According to r2SCAN, the (110) surface plane of Ti8Al [I4/mmm] (terminated by 3 Ti, with Ti2Al beneath) has a surface relaxation Δz of the outer Ti atoms (relative to the slab center, outward positive) of -0.11 Å. At the r2SCAN level, the (10-10) surface of NbMnSi [P-62m] (ending in Nb over Si) shows a surface relaxation Δz of the outer Nb atoms (relative to the slab center, outward positive) of -0.17 Å. At the r2SCAN level, the (010) surface plane of K3Zr(SO4)F5·H2O [P21/c] (terminated by O (out of SO2), with H, O, SO (out of SO2), H, O, O, 2 K, F, K, ZrF2, F, F, F, F, ZrF2, K, F, 2 K, O, O, H and SO2 beneath) shows a surface relaxation Δz of the outer O atoms (relative to the slab center, outward positive) of -0.16 Å. According to r2SCAN, the (103) surface plane of Ti2Cu [I4/mmm] (Ti2Cu-terminated, with Ti2Cu beneath) has a surface relaxation Δz of the outer Ti atoms (relative to the slab center, outward positive) of -0.02 Å and a surface relaxation Δz of the outer Cu atoms (relative to the slab center, outward positive) of -0.15 Å. At the r2SCAN level, the (100) surface of Ni [Fm-3m] (ending in Ni over Ni) shows a surface relaxation Δz of the outer Ni atoms (relative to the slab center, outward positive) of -0.06 Å. According to r2SCAN, the (100) surface plane of VAuAl [P4/nmm] (terminated by half a plane of VAuAl, with VAuAl beneath) has a surface relaxation Δz of the outer Al atoms (relative to the slab center, outward positive) of -0.30 Å, a surface relaxation Δz of the outer V atoms (relative to the slab center, outward positive) of -0.18 Å and a surface relaxation Δz of the outer Au atoms (relative to the slab center, outward positive) of -0.46 Å. At the r2SCAN level, the (10-10) surface plane of Ti2PbC MAX phase (terminated by Pb (out of Ti2Pb), with 2 Ti (out of Ti2Pb) and 2 C beneath) shows a surface relaxation Δz of the outer Pb atoms (relative to the slab center, outward positive) of 0.20 Å. According to r2SCAN+rVV10, the (001) surface plane of C6H15NO8 [P21] (terminated by H (out of CH), with H, N, half a plane of H, half a plane of H, H, C, C (out of CH) and H2O beneath) has a surface relaxation Δz of the outer H atoms (relative to the slab center, outward positive) of -0.13 Å. According to r2SCAN, the (110) surface plane of Dy2Au2In [P4/mbm] (terminated by half a plane of In, with Dy beneath) has a surface relaxation Δz of the outer In atoms (relative to the slab center, outward positive) of -0.16 Å. At the r2SCAN level, the (001) surface of EuPdCd [Pnma] (ending in Eu over Pd) shows a surface relaxation Δz of the outer Eu atoms (relative to the slab center, outward positive) of -0.06 Å. According to r2SCAN, the (100) surface plane of YMgNi4 [F-43m] (terminated by half a plane of Y, with 2 Ni beneath) has a surface relaxation Δz of the outer Y atoms (relative to the slab center, outward positive) of -0.14 Å. At the r2SCAN level, the (010) surface plane of Sc6SiTe5 [C2/m] (Te-terminated, with Te and 2 Sc beneath) shows a surface relaxation Δz of the outer Te atoms (relative to the slab center, outward positive) of 0.06 Å. According to r2SCAN+rVV10, the (110) surface plane of Cd(NH3)2B6O10N2H6 [Fdd2] (terminated by H (out of NH4B2O2), with half a plane of O, B, NH3B2O2 (out of NH4B2O2) and H2O2 beneath) has a surface relaxation Δz of the outer H atoms (relative to the slab center, outward positive) of 0.06 Å. At the r2SCAN level, the (001) surface plane of Zr6O2N [Pnnm] (Zr2O-terminated, with Zr2N beneath) shows a surface relaxation Δz of the outer O atoms (relative to the slab center, outward positive) of -0.25 Å and a surface relaxation Δz of the outer Zr atoms (relative to the slab center, outward positive) of -0.08 Å. According to r2SCAN, the (10-10) surface plane of BaPt [P63/mmc] (Ba-terminated, with 2 Pt beneath) has a surface relaxation Δz of the outer Ba atoms (relative to the slab center, outward positive) of -0.07 Å. According to r2SCAN, the (102) surface plane of SrAgAl6 [P4/mmm] (Al-terminated, with Al and Al beneath) has a surface relaxation Δz of the outer Al atoms (relative to the slab center, outward positive) of -0.47 Å. At the r2SCAN+U+rVV10 level, the (001) surface plane of CrBr2 [C2/m] (Br-terminated, with Cr beneath) shows a surface relaxation Δz of the outer Br atoms (relative to the slab center, outward positive) of 0.02 Å. According to r2SCAN, the (100) surface plane of double perovskite Ba2NiOsO6 (terminated by half a plane of Ba2O2, with NiOsO4 beneath) has a surface relaxation Δz of the outer O atoms (relative to the slab center, outward positive) of -0.02 Å and a surface relaxation Δz of the outer Ba atoms (relative to the slab center, outward positive) of -0.23 Å. According to r2SCAN, the (10-10) surface plane of HfRhGa [P-62m] (terminated by half a plane of HfRhGa, with Ga beneath) has a surface relaxation Δz of the outer Rh atoms (relative to the slab center, outward positive) of -0.23 Å, a surface relaxation Δz of the outer Ga atoms (relative to the slab center, outward positive) of 0.20 Å and a surface relaxation Δz of the outer Hf atoms (relative to the slab center, outward positive) of -0.36 Å. According to r2SCAN, the (011) surface plane of BeGeAsP [I212121] (terminated by half a plane of As, with Ge beneath) has a surface relaxation Δz of the outer As atoms (relative to the slab center, outward positive) of -0.19 Å. At the r2SCAN+rVV10 level, the (111) surface plane of PBr7 [Pnma] (Br-terminated, with Br and 2 Br beneath) shows a surface relaxation Δz of the outer Br atoms (relative to the slab center, outward positive) of 0.00 Å. At the r2SCAN level, the (010) surface plane of koutekite (Cu5As2) (terminated by half a plane of Cu, with Cu and As beneath) shows a surface relaxation Δz of the outer Cu atoms (relative to the slab center, outward positive) of -0.68 Å. According to r2SCAN, the (114) surface plane of Fe3Co4Si [I4/mmm] (Fe3Co4Si-terminated, with Fe3Co4Si beneath) has a surface relaxation Δz of the outer Co atoms (relative to the slab center, outward positive) of -0.09 Å, a surface relaxation Δz of the outer Fe atoms (relative to the slab center, outward positive) of 0.01 Å and a surface relaxation Δz of the outer Si atoms (relative to the slab center, outward positive) of -0.03 Å. At the r2SCAN+rVV10 level, the (01-1) surface plane of C18H10N4O4Zn [P-1] (terminated by half a plane of C, with H beneath) shows a surface relaxation Δz of the outer C atoms (relative to the slab center, outward positive) of -0.38 Å. According to r2SCAN, the (011) surface of RbF·H2O [Pnma] (ending in H over O, H and Rb) has a surface relaxation Δz of the outer H atoms (relative to the slab center, outward positive) of -0.02 Å. At the r2SCAN level, the (0001) surface plane of NaInO2 [R-3m] (terminated by half a plane of Na, with O beneath) shows a surface relaxation Δz of the outer Na atoms (relative to the slab center, outward positive) of -0.33 Å. At the r2SCAN level, the (110) surface plane of ordered GeSe0.75S0.25 [Pmn21] (GeS-terminated, with GeSe beneath) shows a surface relaxation Δz of the outer S atoms (relative to the slab center, outward positive) of -0.15 Å and a surface relaxation Δz of the outer Ge atoms (relative to the slab center, outward positive) of -0.04 Å. According to r2SCAN, the (101) surface plane of BiZr2O2 [I4/mmm] (Zr-terminated, with O beneath) has a surface relaxation Δz of the outer Zr atoms (relative to the slab center, outward positive) of -0.42 Å. At the r2SCAN level, the (010) surface plane of PuMoB4 [Pbam] (terminated by 2 B, with Pu beneath) shows a surface relaxation Δz of the outer B atoms (relative to the slab center, outward positive) of -0.17 Å. According to r2SCAN, the (100) surface of LaRh2ZnSi [P4/nmm] (ending in LaRh2ZnSi over LaRh2ZnSi) has a surface relaxation Δz of the outer La atoms (relative to the slab center, outward positive) of -0.08 Å, a surface relaxation Δz of the outer Zn atoms (relative to the slab center, outward positive) of -0.03 Å and a surface relaxation Δz of the outer Si atoms (relative to the slab center, outward positive) of 0.08 Å. At the r2SCAN level, the (100) surface plane of damiaoite (PtIn2) (terminated by half a plane of Pt, with 2 In beneath) shows a surface relaxation Δz of the outer Pt atoms (relative to the slab center, outward positive) of -0.34 Å. According to r2SCAN, the (10-10) surface plane of NiMn2O6 [P-31m] (MnO2-terminated, with NiO2 beneath) has a surface relaxation Δz of the outer Mn atoms (relative to the slab center, outward positive) of -0.14 Å.